PBEsol predicts that cesium hexafluoromanganate(IV) (Cs2MnF6) in P-3m1, trigonal (+2% (0001) biaxial strain) has a total magnetic moment per atom of 0.33 μB/atom. GW (G0W0@PBEsol) predicts that CsCl-type indium monotelluride (remark: doubtful: the k-mesh, or the interpolation on it, may be too coarse) has an average DOS within approximately ±0.2 eV of the Fermi level of 0.571 states/eV per atom. GW (G0W0@r²SCAN) predicts that La2CdPtO6 in R-3 (+2.4% uniaxial strain along [1-100]) has a computed direct gap Eg,dir of 3.367 eV. r2SCAN predicts that Zr3Ti3CoSeS in P-6 has a lattice parameter a of 7.070 Å, a c-axis lattice parameter of 3.478 Å, a D_calc of 6.476 g/cm³ and an average nearest-neighbor distance of 2.588 Å.